[r2SCAN molecular dynamics] Si(111) with one CH3 on each top-layer Si atom, one impact of a neutral 50 eV Ar atom, along the normal, aimed 0.1 Å from the highest Si atom, closest distance of the line 0.96 Å to H 2.3 Å above the top and 0.99 Å to H 2.3 Å above the top, with the slab at 0 K, depths taken from the host's highest atom, positive beneath, negative above (remark: one trajectory, not a mean): gain in potential energy (at 28 fs) = 19.30 eV, gain in potential energy (at 40.7 fs) = 14.99 eV, gain in potential energy (at 73.4 fs) = 23.57 eV, gain in potential energy (at 143.6 fs) = 34.49 eV, gain in potential energy (at 224.1 fs) = 28.19 eV, gain in potential energy (at 304.7 fs) = 26.85 eV